Calculated properties

With r2SCAN meta-GGA, we obtain for CaAu8Ga4 [I4/mmm] an imaginary dielectric function ε2 (interband only) at 3 eV of 6.8 and an imaginary dielectric function ε2 (interband only) at 5 eV of 5.2.

Calculations on orthorhombic BaLaMg₆ [No. 38] with r2SCAN meta-GGA yield an imaginary dielectric function ε2 (interband only) at 3 eV of 7.7 and an imaginary dielectric function ε2 (interband only) at 5 eV of 3.0.